RPBE gives In at the Σ7 (321)[-111] symmetric tilt grain boundary in fcc Cu (one solute atom per 0.96 nm²) (remark: the same calculation in r2SCAN missed its lab check) a segregation energy at the preferred site with respect to the substitutional position in bulk Cu (negative = exothermic) of -0.66 eV.